First-principles data

Crystal, Symmetry, Method, Remark, Result
Ag12AuV11F72, #10, hybrid DFT (HSE06), -, theoretical electronic band gap E_g with SOC included 1.90 eV
ThTcCoSi2, #66, DFT (r2SCAN), the magnetic order is undecided, maximum local magnetic moment 0.60 μB; saturation magnetisation μ_0M_s 0.00 T; unsigned degree of spin polarisation at E_F 0.00 %; magnetic energy difference ΔE = E_other − E_FM (lowest-energy other order) -2 meV per magnetic atom